DFT results

orthorhombic BrCl2I3In2Mg2 (space group No. 69); MS2 (remark: doubtful: it includes the strain energy of another functional's geometry); mixing enthalpy with respect to P4/mmm MgInBr2Cl and P4/mmm MgInI2Cl 5.833 meV atom⁻¹